Simulation summary

Formula & Symmetry & System & Method & Remark & Result \\
\hline
BaCaOTe & P63mc & - & LDA & - & minimum optical phonon frequency ω_min at the Γ point (imaginary modes negative) 46.72 cm^-1 \\
Au6SnSb & Fm-3m & - & PET-OMat-S (machine-learned potential) & - & vL (polycrystal) 2.627 km s⁻¹; shear sound speed (polycrystalline) 0.635 km s⁻¹; Debye temperature from elastic constants 79.71 K \\
MnSi₄ & I4/mmm, tetragonal & - & PBEsol & - & D(E) averaged from about 0.4 eV below to about 0.4 eV above EF 0.508 states/eV per atom; spin polarisation near the Fermi level -10.64 %; highest Γ-point phonon frequency of the simulation cell 447.1 cm^-1; max. atomic spin moment ms 0.338 μ_B \\
Sb₂TlO₄F & C2/m, monoclinic & - & PBEsol & - & minimum optical phonon frequency ω_min at the Γ point (imaginary modes negative) 26.56 cm^-1 \\
CaNiGeSi₂ & I4mm, tetragonal & - & r2SCAN & - & crystal density 4.557 g/cm3; mean nearest-neighbour distance 2.438 Å; unit-cell edge length a 4.106 Å; unit-cell parameter c 9.838 Å; ⟨d⟩ from the Ni site to its 5 NNs 2.288 Å \\
AuCu2Zn & P4/mmm & - & PET-OMAD-S (machine-learned potential) & - & minimum optical phonon frequency ω_min at the Γ point (imaginary modes negative) 105.8 cm^-1 \\
RbIBr₂ & P6₃/mmc, hexagonal & on the lattice of KIBr2 & DD-RSH-CAM & - & calculated band gap Eg 4.58 eV \\
ordered In₀.₄Al₀.₆N & I4̄m2, tetragonal & - & HSE06 & - & crystal density 5.168 g/cm3; mean nearest-neighbour distance 1.977 Å; unit-cell edge length a 3.258 Å; unit-cell parameter c 23.04 Å; ⟨d⟩ from the Al site to its 4 NNs 1.918 Å \\
ordered Cd₀.₅Mg₀.₅Se₀.₂₅S₀.₇₅ & C2, monoclinic & - & r2SCAN & - & atomic volume 24.8 Å3/atom \\
Cu6SnWSe4S4 & Imm2 & +1.6% biaxial strain in the (010) plane & r2SCAN & without LO-TO splitting & highest optical phonon frequency at Γ 427 cm^-1 \\
Cd₇S₂Se₂Te₃ & R3m, rhombohedral & - & PBEsol & - & E_f -0.47 eV per atom \\
CsRb₂MnO₄ & I4̄, tetragonal & - & HLE17 & doubtful & average electron effective mass 5.88 m₀ \\